First-principles data

| Formula | Case | Functional | Remark | Common logarithm of the rate coefficient for the reverse process (per second) at 250 °C |
|---|---|---|---|---|
| bare W(110) | reaction Hf(MeCp)2Me(OMe) → C14H19HfO* + H* (by C-H scission; Hf(MeCp)2Me(OMe) = methoxo(methyl)bis(methylcyclopentadienyl)hafnium) at a full inhibitor layer of ethanol (bound by EtOH → C2H5O* + ½ H2; 6.7 per nm²), 1.48 nm² cell, gas at 10 Pa | transition-state theory on rev-vdW-DF2//r2SCAN+rVV10 | not checked against measurements; a product has no bond to the surface, and might desorb; an unconfirmed saddle; its electronic state is in doubt; the inhibitors move aside, over an unknown barrier; with estimated vibrations | -1.4 |